Calculated properties

substrate-free ultrathin film of anatase-type TiO2 (parent space group I41/amd, (101) orientation, 6 cation layers), 2×1 cell, bare, doped with 1 Ta for Ti and 1 N for O per 39 Å² cell, dopants in the second cation layer by r²SCAN on r²SCAN+rVV10 geometries (remark: the same calculation in r2SCAN+rVV10 missed its lab check) -> segregation energy from the film's middle (negative if favorable) -0.153 eV per Ta